Formula	Symmetry	Theory	Remark	Magnetic moment per atom [μ_B/atom]
CoFe$_{2}$Mn$_{2}$	#160	r2SCAN meta-GGA	-	0.00
Mo$_{13}$V$_{6}$N$_{20}$	#162	r2SCAN meta-GGA	-	0.00
CaPt3O6	Cmmm	r2SCAN meta-GGA	-	0.00
Cr3BeP2	Pmc21	r2SCAN meta-GGA	-	0.00
B2 thorium mononitride	-	r2SCAN meta-GGA	-	0.00
Ga$_{3}$O$_{4}$	#14	r2SCAN meta-GGA	-	0.00
VTe$_{2}$ (vanadium ditelluride)	#58	r2SCAN+rVV10	-	0.00
Zn2O	R-3m	r2SCAN meta-GGA	-	0.00
MgB12H10	Imma	r2SCAN meta-GGA	-	0.00
Ti2VCoZnSi	P-4m2	r2SCAN meta-GGA	the magnetic order is undecided	0.14
Zr$_{3}$N	#62	r2SCAN meta-GGA	-	0.00
ZnSnSb$_{2}$ (zinc tin antimonide)	#112	r2SCAN+rVV10	-	0.00
Al$_{2}$FeGe	#10	r2SCAN meta-GGA	-	0.00
CdSnAs$_{2}$ (cadmium tin arsenide)	#33	r2SCAN+rVV10	-	0.00
V4Mn3C2	I4/mmm	r2SCAN meta-GGA	-	0.45
NiGeRuO$_{5}$	#9	r2SCAN+U	-	0.00